Computed values

We ran DD-PBE0 on HSE06 geometries on an O vacancy defect in monoclinic HfO2 (charge -2, spin 1, on the O site with 4 Hf at a mean 2.20 Å, about C1 symmetry, nucleus: Hf with 6 O at 2.05 to 2.29 Å, 3.3 Å from the atom with the most spin) (remark: hardly checked against measurements for such a metal; the ground state is unsure; the orbital term is left out, and may be large; the isotropic part lacks core polarization) and found that its A_iso(¹⁷⁷Hf) is -4.65 MHz and its axial part (A∥ − A_iso)/2 of the ¹⁷⁷Hf hyperfine tensor is -1.55 MHz.